Relaxed structures from a DFT study of these cases:
- an O vacancy with added 2 H near the interface of Al2O3 on GaN(0001)
- an O vacancy near the interface of Al2O3 on GaN(0001)

They can include metastable forms and reference structures, such as a clean host or a free molecule. Learned potentials proposed many of the starting structures, and made any amorphous part.

A periodic cell (Al52Ga75H6N75O78, charge +2), relaxed in HSE06:
286
Lattice="11.4785 0 0 -0.4415 11.47 0 -0.3313 -0.3754 23.6772" pbc="T T T"
N 7.866 5.475 0.049
N 0.777 10.039 0.036
N 2.535 3.965 0.056
N 4.74 6.238 0.14
N 6.95 8.535 0.149
N 6.537 0.154 0.244
N 0.334 1.655 0.208
N 8.745 2.432 0.153
N 10.956 4.752 0.179
N 3.901 9.346 0.178
N 1.683 7.029 0.259
N 10.037 7.803 0.305
N 9.147 10.853 0.28
Ga 5.164 1.46 0.688
Ga 2.151 2.168 0.715
Ga 7.365 3.719 0.697
Ga 2.534 10.595 0.744
Ga 10.48 2.973 0.809
Ga 4.308 4.454 0.75
Ga 1.24 5.211 0.812
Ga 9.575 5.98 0.833
Ga 6.547 6.731 0.762
Ga 3.482 7.55 0.812
Ga 0.337 8.317 0.847
Ga 5.663 9.809 0.829
Ga 10.957 11.302 0.797
Ga 8.301 0.7 0.869
Ga 8.673 9.055 0.893
N 5.189 1.429 2.67
N 2.118 2.184 2.68
N 10.508 2.95 2.749
N 7.397 3.713 2.687
N 4.311 4.474 2.711
N 6.53 6.769 2.727
N 2.542 10.605 2.706
N 10.956 11.351 2.741
N 8.292 0.672 2.792
N 1.24 5.241 2.751
N 9.615 5.996 2.773
N 3.443 7.545 2.751
N 0.358 8.307 2.777
N 8.723 9.071 2.813
N 5.648 9.839 2.765
Ga 3.437 0.917 3.345
Ga 5.642 3.202 3.34
Ga 6.51 0.167 3.371
Ga 0.361 1.673 3.365
Ga 8.729 2.466 3.38
Ga 2.557 3.957 3.369
Ga 10.952 4.732 3.394
Ga 7.839 5.486 3.367
Ga 4.766 6.258 3.359
Ga 1.682 7.024 3.396
Ga 10.062 7.787 3.395
Ga 6.955 8.551 3.405
Ga 3.871 9.338 3.371
Ga 0.799 10.091 3.402
Ga 9.184 10.863 3.402
N 6.523 0.17 5.322
N 3.436 0.923 5.31
N 0.361 1.679 5.325
N 8.745 2.459 5.338
N 5.65 3.214 5.304
N 2.552 3.971 5.33
N 10.955 4.738 5.348
N 7.854 5.507 5.321
N 4.765 6.277 5.317
N 1.676 7.028 5.346
N 10.074 7.797 5.344
N 3.874 9.341 5.327
N 0.797 10.091 5.348
N 6.972 8.576 5.35
N 9.194 10.868 5.351
Ga 5.197 1.438 5.949
Ga 4.325 4.491 5.931
Ga 6.535 6.786 5.948
Ga 8.295 0.667 5.953
Ga 2.117 2.189 5.972
Ga 10.52 2.951 5.969
Ga 7.413 3.729 5.952
Ga 1.236 5.25 5.987
Ga 9.621 6.015 5.957
Ga 3.44 7.554 5.956
Ga 0.357 8.306 5.984
Ga 8.755 9.077 5.966
Ga 5.64 9.858 5.955
Ga 2.556 10.615 5.971
Ga -0.517 11.371 5.983
N -0.055 -0.102 7.944
N 8.301 0.661 7.912
N 5.195 1.451 7.911
N 2.116 2.197 7.945
N 10.533 2.948 7.937
N 7.425 3.739 7.914
N 4.327 4.508 7.887
N 9.624 6.022 7.909
N 6.548 6.813 7.899
N 3.437 7.566 7.915
N 0.367 8.304 7.943
N 8.781 9.081 7.92
N 5.642 9.878 7.91
N 2.552 10.623 7.929
N 1.231 5.254 7.966
Ga 6.527 0.192 8.549
Ga 8.752 2.442 8.511
Ga 5.648 3.236 8.502
Ga 2.582 3.981 8.537
Ga 7.863 5.539 8.534
Ga 4.781 6.299 8.492
Ga 6.994 8.617 8.499
Ga 3.879 9.355 8.539
Ga 9.209 10.872 8.546
Ga 3.443 0.924 8.564
Ga 0.362 1.664 8.598
Ga 10.915 4.75 8.56
Ga 1.688 7.047 8.583
Ga 10.087 7.785 8.576
Ga 0.808 10.074 8.598
N 4.801 6.322 10.43
N 7.012 8.68 10.435
N 6.501 0.247 10.524
N 3.434 0.935 10.547
N 8.756 2.449 10.459
N 5.653 3.267 10.465
N 2.615 3.983 10.52
N 10.874 4.754 10.539
N 7.841 5.554 10.504
N 10.102 7.764 10.54
N 3.872 9.372 10.493
N 9.238 10.892 10.491
N 0.364 1.645 10.617
N 1.71 7.015 10.585
N 0.831 10.021 10.569
Ga 7.444 3.743 10.975
Ga 1.214 5.205 11.017
Ga 6.542 6.888 11.045
Ga 5.173 1.526 11.119
Ga 2.134 2.215 11.135
Ga 10.487 2.942 11.088
Ga 4.384 4.575 11.072
Ga 3.499 7.583 11.094
Ga 8.803 9.12 11.058
Ga 5.651 9.91 11.064
Ga 8.315 0.664 11.15
Ga 2.558 10.614 11.188
Ga -0.497 11.269 11.246
Ga 9.552 6.048 11.272
Ga 0.367 8.245 11.272
H 8.376 0.603 12.688
O 7.427 3.469 12.846
O 1.015 4.912 12.846
O 6.62 7.412 12.805
O 3.876 7.511 12.905
O 9.114 9.014 12.891
O 5.354 9.956 12.897
O 4.821 2.108 12.99
O 10.442 2.979 13.049
O 4.78 4.782 12.979
O -0.234 10.728 13.045
O 1.988 2.363 13.063
O 9.031 6.206 13.143
O 2.586 10.92 13.088
O 0.318 7.882 13.196
Al 5.817 3.476 13.627
Al 8.157 7.76 13.64
Al 0.618 3.357 13.711
Al 5.349 8.333 13.811
Al 8.823 3.007 13.851
Al 4.065 6.107 13.942
Al 0.897 6.339 13.905
Al 4.149 10.703 13.955
Al 3.405 2.116 14.125
Al 10.567 9.264 14.072
Al 1.499 -0.171 14.235
O 8.483 1.454 14.672
O 2.489 5.9 14.714
O 6.974 8.658 14.84
O 0.224 1.09 14.855
O -0.327 5.573 14.893
Al 9.377 5.88 14.916
O 5.324 0.502 14.98
O 5.201 6.845 15.004
O 4.213 9.305 14.998
O 9.599 7.766 15.122
Al 9.982 0.604 15.188
O 2.876 0.785 15.21
O 6.517 3.131 15.244
O 3.856 3.486 15.242
O 9.063 4.093 15.188
O 9.363 10.351 15.153
O 0.588 9.913 15.312
Al 6.87 1.215 15.526
O 1.094 3.462 15.475
O 7.618 5.992 15.772
Al 7.916 9.716 15.939
Al 2.488 4.623 16.001
Al 6.522 7.36 16.142
Al 7.553 4.273 16.343
Al 4.247 0.673 16.522
Al 0.468 1.821 16.53
Al -0.242 4.782 16.501
O 7.116 11.176 16.482
O 10.175 1.369 16.736
Al 3.898 8.947 16.669
Al 4.727 3.44 16.915
H 2.535 8.1 16.85
O 1.24 5.587 17
O 9.909 5.92 17.03
H 1.436 6.528 17.023
Al 9.578 7.7 17.036
O 6.035 1.543 17.13
O 7.925 8.356 17.095
Al 0.505 10.112 17.06
O 5.284 7.986 17.333
O 3.857 10.611 17.419
O 1.141 0.441 17.521
O 3.704 2.067 17.514
O 6.112 4.394 17.493
O 3.47 4.658 17.487
O 10.619 9.06 17.523
O -0.095 3.32 17.579
O 8.655 3.842 17.754
Al 7.062 0.458 18.038
Al 9.624 2.41 18.031
O 1.521 9.763 18.548
O 8.458 1.199 18.745
Al 9.114 5.372 18.711
Al 5.049 7.633 19.048
O 9.685 7.248 19.067
Al 2.934 5.194 19.229
O 5.791 10.863 19.188
Al 1.458 -0.154 19.319
Al 3.486 2.303 19.283
Al 5.959 4.661 19.286
Al 10.137 9.189 19.298
Al 3.966 10.574 19.306
O 2.089 3.474 19.392
O 4.646 5.964 19.388
O 1.65 6.551 19.402
O 3.697 8.736 19.37
O 8.574 10.137 19.395
O 10.629 2.045 19.513
Al 0.258 3.431 19.479
O 10.721 4.929 19.456
O -0.696 10.902 19.51
O 3.194 0.536 19.559
Al 1.908 8.345 19.637
Al 9.78 0.424 19.712
O 4.946 3.225 19.718
O 7.611 5.201 19.738
Al -0.195 6.609 19.878
O 6.445 8.136 19.926
Al 6.979 9.762 19.882
O 0.105 8.415 20.14
O 3.069 5.045 21.226
O 1.111 11.126 21.215
O 0.506 3.602 21.35
O 3.916 10.579 21.263
O 9.277 0.599 21.44
O 6.754 2.04 21.392
O 3.419 2.221 21.438
O 5.833 4.767 21.508
O 2.035 8.575 21.463
Al 5.308 2.927 21.64
O 8.971 3.818 21.617
O 10.741 6.26 21.592
Al 3.129 0.388 21.725
Al 7.63 5.12 21.684
O 7.985 6.917 21.733
O 4.808 7.609 21.725
O 9.949 9.205 21.688
O 7.146 9.782 21.651
Al 2.229 3.604 21.845
Al 0.465 9.512 21.779
Al 4.458 5.862 21.947
Al 6.6 8.064 21.884
Al 8.357 2.103 21.954
Al 10.592 4.482 22
Al 3.644 8.963 22.002
Al 8.707 10.44 22.142
Al 9.593 7.484 22.164
H 6.26 -0.25 22.904
H -0.028 1.264 22.867
H 1.345 6.687 22.919
N 3.094 0.492 23.659
N 5.259 2.848 23.653

A periodic cell (Al52Ga75H6N75O78), relaxed in HSE06:
286
Lattice="11.4785 0 0 -0.4415 11.47 0 -0.3313 -0.3754 23.6772" pbc="T T T"
N 2.553 3.998 0.031
N 8.765 2.45 0.131
N 10.979 4.771 0.126
N 7.889 5.493 0.057
N 0.812 10.059 0.062
N 0.361 1.674 0.195
N 4.784 6.265 0.218
N 6.987 8.544 0.171
N 3.922 9.347 0.224
N 6.563 0.161 0.251
N 1.709 7.048 0.263
N 10.074 7.811 0.281
N 9.183 10.876 0.277
Ga 5.19 1.478 0.685
Ga 2.186 2.197 0.673
Ga 7.375 3.734 0.68
Ga 4.322 4.459 0.743
Ga 10.502 2.997 0.777
Ga 1.256 5.221 0.786
Ga 9.605 5.987 0.806
Ga 6.589 6.743 0.798
Ga 3.499 7.558 0.847
Ga 0.363 8.331 0.847
Ga 5.692 9.819 0.843
Ga 2.566 10.623 0.75
Ga 10.988 11.326 0.799
Ga 8.326 0.718 0.853
Ga 8.716 9.071 0.88
N 5.201 1.438 2.673
N 2.127 2.198 2.659
N 10.515 2.966 2.727
N 7.407 3.724 2.682
N 4.317 4.483 2.713
N 1.243 5.253 2.736
N 2.553 10.619 2.714
N 10.967 11.367 2.742
N 8.303 0.683 2.781
N 9.627 6.008 2.757
N 6.548 6.782 2.753
N 3.448 7.556 2.778
N 0.366 8.318 2.778
N 8.739 9.083 2.806
N 5.662 9.848 2.777
Ga 3.442 0.935 3.338
Ga 5.65 3.213 3.334
Ga 6.521 0.18 3.371
Ga 0.37 1.692 3.351
Ga 8.737 2.478 3.37
Ga 2.56 3.968 3.356
Ga 10.958 4.743 3.384
Ga 7.856 5.491 3.368
Ga 4.776 6.264 3.363
Ga 1.683 7.03 3.398
Ga 10.069 7.794 3.394
Ga 6.972 8.564 3.413
Ga 3.881 9.352 3.379
Ga 0.807 10.104 3.4
Ga 9.192 10.876 3.398
N 6.518 0.178 5.321
N 3.425 0.933 5.301
N 0.349 1.688 5.312
N 8.737 2.465 5.329
N 5.643 3.221 5.296
N 2.541 3.979 5.318
N 10.945 4.745 5.339
N 7.851 5.511 5.321
N 4.762 6.284 5.319
N 1.666 7.035 5.345
N 10.063 7.801 5.343
N 3.87 9.351 5.33
N 0.786 10.098 5.344
N 9.183 10.874 5.348
N 6.968 8.583 5.356
Ga 5.187 1.445 5.946
Ga 4.314 4.495 5.925
Ga 11.391 -0.09 5.98
Ga 8.285 0.676 5.963
Ga 2.103 2.197 5.967
Ga 10.507 2.959 5.969
Ga 7.403 3.733 5.955
Ga 1.224 5.255 5.985
Ga 9.613 6.018 5.967
Ga 6.531 6.79 5.955
Ga 3.433 7.561 5.954
Ga 0.345 8.313 5.984
Ga 8.747 9.084 5.976
Ga 5.636 9.867 5.964
Ga 2.546 10.625 5.968
N -0.087 -0.102 7.934
N 8.274 0.665 7.918
N 5.165 1.452 7.894
N 2.084 2.201 7.93
N 10.501 2.953 7.931
N 7.396 3.74 7.907
N 4.302 4.511 7.87
N 9.6 6.019 7.918
N 6.531 6.812 7.902
N 3.418 7.571 7.906
N 0.337 8.306 7.937
N 8.755 9.081 7.926
N 5.623 9.883 7.914
N 2.527 10.626 7.916
N 1.205 5.262 7.955
Ga 8.72 2.451 8.53
Ga 5.614 3.234 8.507
Ga 2.557 3.985 8.531
Ga 4.758 6.296 8.492
Ga 6.967 8.616 8.518
Ga 3.855 9.362 8.538
Ga 6.491 0.205 8.567
Ga 3.412 0.929 8.565
Ga 0.327 1.666 8.601
Ga 10.896 4.747 8.575
Ga 7.836 5.528 8.557
Ga 1.666 7.056 8.577
Ga 10.059 7.784 8.59
Ga 0.781 10.078 8.592
Ga 9.18 10.872 8.561
N 5.591 3.261 10.44
N 4.766 6.319 10.418
N 6.442 0.263 10.529
N 3.373 0.928 10.52
N 8.705 2.458 10.467
N 2.573 3.992 10.488
N 10.86 4.745 10.548
N 7.804 5.535 10.522
N 10.06 7.751 10.548
N 6.967 8.672 10.453
N 3.837 9.379 10.482
N 0.79 10.016 10.55
N 9.19 10.877 10.503
N 0.302 1.632 10.589
N 1.681 7.037 10.566
Ga 7.358 3.724 11.033
Ga 1.201 5.228 11.011
Ga 2.081 2.219 11.129
Ga 10.44 2.931 11.123
Ga 4.339 4.565 11.084
Ga 6.499 6.87 11.063
Ga 3.475 7.59 11.085
Ga 8.756 9.105 11.09
Ga 5.609 9.925 11.073
Ga 8.259 0.67 11.151
Ga 5.087 1.545 11.191
Ga 2.515 10.617 11.183
Ga -0.536 11.262 11.246
Ga 9.525 6.017 11.286
Ga 0.326 8.248 11.267
H 8.325 0.592 12.683
O 1.067 5.058 12.848
O 6.589 7.361 12.832
O 1.8 2.455 12.945
O 7.235 3.39 12.855
O 3.879 7.52 12.886
O 9.055 8.947 12.918
O 5.311 9.967 12.9
O 4.621 2.056 12.962
O 10.333 3.048 13.048
O 4.681 4.796 12.95
O -0.259 10.643 13.015
O 2.528 10.851 13.077
O 9.055 6.13 13.164
O 0.227 7.872 13.193
Al 0.494 3.569 13.723
Al 8.144 7.65 13.666
Al 5.547 3.361 13.772
Al 5.312 8.346 13.807
Al 8.649 2.948 13.862
Al 3.993 6.108 13.938
Al 4.104 10.792 13.949
Al 0.8 6.384 13.982
Al 10.549 9.203 14.055
Al 1.051 11.226 14.216
Al 2.918 2.392 14.352
O 8.509 1.339 14.657
O 0.208 0.951 14.816
O 2.409 6.267 14.789
O 6.963 8.608 14.843
O -0.285 5.249 14.898
O 5.373 0.479 14.977
Al 9.365 5.741 14.972
O 4.187 9.348 14.99
O 4.12 3.541 15.074
O 5.092 6.864 15.058
O 9.662 7.659 15.126
Al 10.004 0.552 15.209
O 2.884 0.796 15.215
O 6.628 2.982 15.2
O 1.399 3.157 15.227
O 8.944 4.024 15.173
O 9.403 10.285 15.172
O 0.645 9.807 15.282
Al 6.894 1.166 15.526
O 7.524 5.939 15.68
Al 7.953 9.636 15.926
Al 6.518 7.321 16.128
Al 0.508 2.001 16.313
Al 7.429 4.215 16.282
Al 4.354 0.852 16.518
Al 2.422 6.463 16.541
O 7.147 11.076 16.463
O 10.255 1.483 16.691
Al -0.123 5.059 16.73
Al 4.095 9.13 16.686
Al 4.276 3.868 16.822
H 2.8 8.067 16.904
O 9.741 5.846 16.963
O 0.782 6.498 16.981
Al 0.491 10.088 17.009
H 1.008 0.316 17.092
Al 9.645 7.657 17.055
O 7.965 8.277 17.072
O 6.041 1.422 17.153
O 3.649 2.307 17.441
O 0.14 3.449 17.427
O 5.898 4.444 17.382
O 3.262 5.229 17.432
O 5.354 8.052 17.356
O 3.922 10.722 17.429
O 10.591 9.117 17.492
O 8.504 3.808 17.736
Al 7.061 0.338 17.994
Al 9.487 2.399 17.97
O 1.536 9.935 18.505
O 8.452 1.093 18.651
Al 9.106 5.306 18.682
O 9.751 7.257 18.991
O 1.469 1.72 19.139
Al 5.103 7.683 19.075
Al 3.248 2.336 19.237
Al 5.925 4.623 19.196
Al 10.212 9.274 19.25
O 5.88 10.778 19.207
O 10.8 4.934 19.303
O 3.728 8.793 19.335
Al 0.437 3.232 19.357
Al 2.976 5.43 19.42
O 4.709 6.019 19.421
O 1.721 6.71 19.447
Al 4.09 10.61 19.354
O -0.647 11.017 19.411
Al 1.515 0.02 19.472
O 10.406 2.225 19.458
O 2.22 3.872 19.496
O 8.656 10.137 19.452
Al 1.92 8.489 19.639
O 3.482 0.52 19.674
Al 9.811 0.506 19.681
O 4.88 3.268 19.726
O 7.575 5.19 19.699
Al -0.143 6.624 19.763
Al 7.075 9.735 19.92
O 6.502 8.129 19.963
O 0.133 8.497 20.106
O 0.518 3.553 21.313
O 1.187 11.124 21.265
O 9.311 0.631 21.422
O 6.762 2.08 21.375
O 3.07 5.231 21.376
O 4.038 10.55 21.361
O 3.416 2.283 21.48
O 10.78 6.265 21.502
O 2.071 8.621 21.473
Al 5.284 2.954 21.566
O 8.976 3.856 21.597
O 5.842 4.789 21.57
Al 3.241 0.419 21.686
Al 7.629 5.13 21.66
O 8.031 6.919 21.728
O 10.027 9.229 21.729
O 7.22 9.776 21.682
Al 2.243 3.682 21.767
O 4.856 7.638 21.763
Al 0.506 9.532 21.811
Al 8.37 2.136 21.924
Al 10.632 4.477 21.915
Al 6.648 8.072 21.913
Al 4.522 5.902 22.046
Al 9.653 7.484 22.129
Al 3.677 8.969 22.057
Al 8.775 10.467 22.132
H 6.263 -0.255 22.91
H 0.003 1.286 22.853
H 1.398 6.702 22.922
N 3.134 0.507 23.655
N 5.279 2.859 23.655
